Cd2SiO4 (space group I4/mmm), on the lattice of Sr2SiO4; HISS; lowest ω_opt(Γ) (< 0 if imaginary): -61.82 cm-1
As3GeHf2 (space group P-4m2); SevenNet-0 (machine-learned potential); lowest ω_opt(Γ) (< 0 if imaginary): 49.33 cm-1
Cd3Hg2S8Zn3 (space group P3m1), P = 1.5 GPa; DFT-PBEsol; lowest ω_opt(Γ) (< 0 if imaginary): 16.54 cm-1
C4MoTa4 (space group I4/m); PET-MAD-S 1.6 (machine-learned potential); lowest ω_opt(Γ) (< 0 if imaginary): 78.32 cm-1
Ba2O4Pt (space group Pbam); vdW-DF-cx; lowest ω_opt(Γ) (< 0 if imaginary): 48.23 cm-1
CsK2Rb3Te4Tl2 (space group Pm); DFT-r2SCAN; lowest ω_opt(Γ) (< 0 if imaginary): 15.51 cm-1
BiNaO6Zr2 (space group Imm2); MACE-MPA-0 (machine-learned potential); lowest ω_opt(Γ) (< 0 if imaginary): -46.77 cm-1
GeSSeSr (space group P4/mmm); DFT (LDA); lowest ω_opt(Γ) (< 0 if imaginary): -181.5 cm-1
Se2Ti (space group P6_3mc), (0001) biaxial strain, ε = +1.6%; HSE06+D3(BJ); lowest ω_opt(Γ) (< 0 if imaginary): 30.15 cm-1
Ir3Mg (space group Cmmm); DFT-PBEsol; lowest ω_opt(Γ) (< 0 if imaginary): 58.27 cm-1; electron-phonon coupling strength λ: 0.542; electronic mean free path ℓ at 300 K: 4.724 nm
MoN4Zn3 (space group I-42m); HISS; lowest ω_opt(Γ) (< 0 if imaginary): 159.0 cm-1
AuCd-type MoPt, strained +3.6% in shear between [010] and [001]; MEAM (force field); lowest ω_opt(Γ) (< 0 if imaginary): 77.12 cm-1
AlBi2FO4 (space group C2/m); SevenNet-0 (machine-learned potential); lowest ω_opt(Γ) (< 0 if imaginary): 33.28 cm-1
BiFO2Pb (space group P2_1/m), uniaxial strain ∥ [001]: +1.5%, transverse dimensions constant; DFT-r2SCAN; lowest ω_opt(Γ) (< 0 if imaginary): 39.93 cm-1; average ε∞: 4.574; mean long-wavelength refractive index: 2.139
Cd2HgS4Zn (space group Amm2); DFT-PBEsol; lowest ω_opt(Γ) (< 0 if imaginary): 26.01 cm-1
AlAuInSc (space group Pmmm); DFT-r2SCAN; lowest ω_opt(Γ) (< 0 if imaginary): 55.25 cm-1
ordered TiSi0.5Ge0.5 (space group P2/m); PET-OMAD-S (machine-learned potential); lowest ω_opt(Γ) (< 0 if imaginary): 126.6 cm-1
Al2Hf3Li (space group P4/mmm); DFT-r2SCAN; lowest ω_opt(Γ) (< 0 if imaginary): 52.01 cm-1
Ba2LaNbO6 (space group C2/m); AM05; lowest ω_opt(Γ) (< 0 if imaginary): 62.48 cm-1
AuPdRhZr (space group Pmmm), +1.6% uniaxial strain parallel to [010]; PET-MAD-S 1.6 (machine-learned potential); lowest ω_opt(Γ) (< 0 if imaginary): 110.4 cm-1
AgCaSi2Zn (space group I-4m2); DFT-PBEsol; lowest ω_opt(Γ) (< 0 if imaginary): 88.13 cm-1
LaLuO8Ta2 (space group C2); DFT-r2SCAN; lowest ω_opt(Γ) (< 0 if imaginary): 97.45 cm-1
Au5SbSi (space group P4/mmm); DFT-PBEsol; lowest ω_opt(Γ) (< 0 if imaginary): 48.85 cm-1; basal-plane resistivity due to electron-phonon scattering at 300 K: 16.13 μΩ cm; phonon-limited electrical resistivity ρc at 300 K: 38.28 μΩ cm; electron-phonon coupling strength λ: 0.458; electronic mean free path ℓ at 300 K: 8.264 nm
Zr3Cu2 (space group I4/mmm), at 4 GPa; MACE-MPA-0 (machine-learned potential); lowest ω_opt(Γ) (< 0 if imaginary): 92.45 cm-1